Computed values

With DFT-LDA, we obtain for ordered Cs0.6Na0.4Cl (space group P4/mmm, tetragonal) (remark: doubtful: it includes the strain energy of another functional's geometry) a formation energy per atom of -1.95 eV/atom.
With MACE-MPA-0 (machine-learned potential), we obtain for BaGeSi3O9 (space group P-6c2, hexagonal) a formation energy per atom of -2.81 eV/atom.
Calculations on ordered Hf0.25Zr0.75O2 (space group C2/c, monoclinic) with rSCAN (remark: doubtful: it includes the strain energy of another functional's geometry) yield a formation energy per atom of -3.81 eV/atom.
Calculations on SiC (space group P3m1, trigonal) with MACE-MPA-0 (machine-learned potential) (remark: doubtful: it includes the strain energy of another functional's geometry) yield a formation energy per atom of 0.51 eV/atom. Measurements on SiC (phase not stated) find a formation enthalpy of -65.3 kJ/mol (298 K).
Calculations on Ni2NCl (space group P42, tetragonal) with SevenNet-l3i5 (machine-learned potential) yield a formation energy per atom of 0.15 eV/atom.
Calculations on ordered Mg0.2Zn0.8Se0.4Te0.6 (space group I-4m2, tetragonal) with DFT-LDA (remark: doubtful: it includes the strain energy of another functional's geometry) yield a formation energy per atom of -0.60 eV/atom.
With GGA-PBE, we obtain for Cu4HfSnO8 (space group P2/m, monoclinic) a formation energy per atom of -1.26 eV/atom.
With SevenNet-0 (machine-learned potential), we obtain for ordered MnS0.5Te0.5 (space group P21/m, monoclinic) a formation energy per atom of -0.24 eV/atom.